First-principles data

## germanium vacancy (V_Ge) in the vicinity of the Ge(001)-GeO<sub>2</sub> interface, d = 5.1 Å into Ge from interface 1, 4 bonded Ge neighbours
DFT-HSE06 results
remark: one site in one model; one charge is only metastable; not converged with the cell's size; this method missed its lab check
transition level above valence band of Ge (+1/0): -0.39 eV
transition level below conduction band of Ge (+1/0): 1.05 eV
transition level above valence band of amorphous GeO2 (+1/0): 3.15 eV
transition level below conduction band of amorphous GeO2 (+1/0): 2.04 eV
transition level above valence band of Ge (-2/-3): 0.79 eV
transition level below conduction band of Ge (-2/-3): -0.13 eV

## gaseous Co(OAc)3, name: tris(acetato)cobalt
ωB97X-D3(BJ) results
Hirshfeld charge on the Co atom: 0.34 e
Hirshfeld charge on each acetato ligand: -0.11 e

## In-Ga-Zn oxide (amorphous, 1:2:1 metal atomic ratio), O atom (bonded to 3 In and 1 Ga; 3.10 Å from the defect) at an O vacancy holding one H (charge +1; as H on metal; the missing O was bonded to 1 In and 2 Ga; nearest metals Ga at 1.6 Å, Ga at 2.8 Å, In at 2.8 Å, In at 2.9 Å and Zn at 3.2 Å)
HSE06 on r²SCAN geometries results
remark: such values missed their lab check; a learned potential made the glass; the sign means little, as η is near 1
quadrupole coupling C_Q of ¹⁷O: -3.27 MHz

## dissociation of adsorbed CH<sub>3</sub>CH<sub>2</sub>I into adsorbed C<sub>2</sub>H<sub>5</sub> and I on F-precovered Mo(110) (10.7 F atoms per nm²), slab cell with a surface area of 1.12 nm²
harmonic transition-state theory on RPBE//rev-vdW-DF2 results
remark: the layer has a lower arrangement that the search missed; the layer rearranges into a higher form than its reference, and a lower one may exist; any barrier to entering the layer is left out; further bonds break past the saddle
log10 of the reaction probability per collision from the gas (300 °C, if the layer doesn't block it): -6.0

## In-Ga-Zn oxide (amorphous, 4:1:1 metal atomic ratio), O atom (bonded to 3 In; 3.45 Å from the defect) at an O vacancy holding one H (charge -1; as H on metal; the missing O was bonded to 4 In; nearest metals In at 1.6 Å, In at 2.0 Å, In at 2.3 Å, In at 2.7 Å and In at 3.8 Å)
HSE06 on r²SCAN geometries results
remark: such values missed their lab check; a learned potential made the glass; it may ionize in a larger cell; metals trap two of the electrons, and in HSE06 such forms are almost never as stable as charge +1
quadrupole coupling C_Q of ¹⁷O: 5.14 MHz

## In-Ga-O in the amorphous phase (In:Ga at. ratio 2:1), O atom (bonded to 2 In and 1 Ga; 3.80 Å from the defect) at an O vacancy holding one H (charge +1; as H on metal; the missing O was bonded to 2 In and 1 Ga; nearest metals Ga at 1.9 Å, In at 2.1 Å, In at 2.2 Å, In at 3.4 Å and In at 3.6 Å)
HSE06 on r²SCAN geometries results
remark: such values missed their lab check; a learned potential made the glass
quadrupole coupling C_Q of ¹⁷O: 5.04 MHz

## reaction MoH2Cp2* → MoH2(cyclo[CCHCHCHCH])(Cp)* + H* on Mo/Si-terminated tetragonal MoSi2(110)
harmonic transition-state theory on r²SCAN+rVV10//rev-vdW-DF2 results
remark: the same calculation in rev-vdW-DF2 missed its lab check on barriers; an adsorbate's ring lies on the surface, and has nearly left its metal
log10 of the backward rate constant in s⁻¹ (300 °C, per site at unit coverages): 2.2

## bond scission of adsorbed SiCl<sub>3</sub>CH<sub>3</sub> that gives SiCl<sub>2</sub>CH<sub>3</sub>* and Cl* on cobalt (0001)
r²SCAN+rVV10//rev-vdW-DF2 results
remark: the same calculation in rev-vdW-DF2 missed its lab check; further bonds break past the saddle
activation barrier from the adsorbed reactant: 0.70 eV
energy of the transition state relative to the gas-phase reactant: 0.11 eV

## cubic Sc2O3 (space group Ia-3), interstitial Ag
r²SCAN with HSE06 band edges results
remark: a lower state may be missing; the guest may have taken a host atom's site
zero phonon line (hole capture at charge -1): 4.37 eV
relaxation energy (hole capture at charge -1): 1.70 eV
emission width at 300 K (hole capture at charge -1): 0.76 eV

## cleavage of RuCl<sub>2</sub>* into RuCl* and Cl* on CsCl-structured RuSi(110) with Ru/Si termination and 14.4 preadsorbed Si per nm², slab cell with a surface area of 0.97 nm²
optB88-vdW//rev-vdW-DF2 results
remark: the same calculation in rev-vdW-DF2 missed its lab check on clean surfaces' barriers; the surface itself rearranges; an adsorbed state may be short-lived; the saddle has no imaginary mode on a rigid slab; a lower path, on which other bonds change too, may exist
activation barrier from the adsorbed reactant: 0.45 eV

## the gas-phase dissociative ionization e⁻ + Cu(thd)2 → Cu(thd)⁺ + thd + 2 e⁻, thd: 2,2,6,6-tetramethyl-3,5-heptanedionato
ωB97M-V//ωB97X-D3(BJ) results
remark: not checked against measurements
thermochemical threshold energy at 0 K: 10.76 eV

## bixbyite indium sesquioxide, Y<sub>In</sub> defect, In site with 6 O ligands, mean bond length 2.19 Å, net spin moment 1 μB when the charge is +1 and 0 μB when it is 0
HISS results
remark: from an extrapolated curve; such values missed their lab check
relaxation energy (charge +1, from the geometry of charge 0): 1.07 eV
Huang Rhys factor (charge +1, from the geometry of charge 0): 35

## the aqueous cleavage of the In-N bond of In(OH)2(H2O)-NHIn(OH)2(H2O) (a cluster model of InN) by HF2⁻, 3 further explicit waters, etchant at 1 mol/L, an alternative to the lowest path found, a path on which the metal first binds the new group
PBE0-D3(BJ)/SMD//B3LYP-D4 results
remark: this method missed its lab check; the metal has fewer neighbors than in many solids, so may react far more easily than its film; the metal may hold too few waters; ωB97M-V's barriers on metals are below measured ones; forms with a further bridge, which can be much lower, were left out
Gibbs energy barrier at 25 °C (largest rise from the reactants or any minimum reached first): 66.3 kJ/mol

## (0001)-oriented hexagonal La<sub>2</sub>O<sub>3</sub> with a hydroxylated surface carrying 10.0 OH sites per nm², C atom (in C2H3O2; bonded to 3 H and C) of the adsorbed product of the step OH* + AcOH → OAc* + H2O, coverage = 0.83/nm2
r²SCAN on r²SCAN+rVV10 geometries results
remark: one of several forms of this termination; the surface is metastable, as it has a lower form; the product may have lower forms; a little less sure, as it converged slowly
Bader charge of C (with the core hole, counting its charge): -1.10 e
adsorbate's gain of Bader electrons with the core hole (which overstates the charge transfer): 0.11

## theta-aluminium oxide (space group C2/m, #12), Si<sub>Al</sub>-Si<sub>Al</sub> complex, charge -2, Cs symmetry, local vibrational mode: the only one, mainly a stretch of O-Si
DFT-r2SCAN results
remark: its lab check passed, but had no case like this; may lie within the host's longitudinal optical band
isotope shift of the harmonic wavenumber (³⁰Si in place of ²⁸Si at both of the defect's Si): -5.5 cm-1
isotope shift of the harmonic wavenumber (¹⁸O in place of ¹⁶O at an O 1.63 Å from the defect's Si): -24.9 cm-1

## hafnium disilicide (space group Cmcm, #63), free-standing 1.89 nm thick (110) film, 32 atomic planes, both surfaces truncated at the Si plane 0.38 Å above the next Si plane
RPBE on rescaled r²SCAN geometries results
density of states at the Fermi level: 0.276 states/(eV atom)